We ran our DFT code (PBE, 216 sites) on NV⁻ in 3C-SiC with side Sn and back Sn at (+0.6, +0.6, 0)% strain and found that its D_ZFS is 1029 MHz and its rhombic zero-field splitting is 50.2 MHz.
When the NV⁻ center in diamond with Si at the back site under (−0.5, −0.5, −0.5)% strain is calculated with VASP (PBE), the D_ZFS is 2754 MHz, the rhombic zero-field splitting is 82.4 MHz and the ¹³C dipolar hyperfine coupling b at C1 is 24.0 MHz.